Computed values

formula	space group	case	theory	work function φ [eV]
MgYNiCu(110) slab	F-43m, #216	film 6.9 angstroms in thickness	DFT (r2SCAN)	3.4
TaAu<sub>2</sub>Cu(110) slab	P4/mmm, #123	film 6.2 angstroms in thickness	BLYP	4.0
TiPtAu(110) slab	P4/nmm, #129	film 9.5 angstroms in thickness	hybrid DFT (HSE06)	4.8
SrIrBN(100) slab	P4/nmm, #129	film 5.6 angstroms in thickness	hybrid DFT (HSE06)	3.7
YRhZn(10-10) slab	P-62m, #189	film 18.3 angstroms in thickness	DFT (LDA)	3.3
Au<sub>4</sub>Al(100) slab	I4/m, #87	film 10.8 angstroms in thickness	r2SCAN+SOC	5.0
SrIrIn<sub>2</sub>Ga<sub>2</sub>(001) slab	Pmma, #51	film 14.5 angstroms in thickness	DFT (r2SCAN)	3.1
ZrIr<sub>2</sub>Si	-	(001) slab, thickness ≈ 10 Å, indices referred to the ordered cell, Ru substituted for the outermost Ir	DFT (r2SCAN)	3.5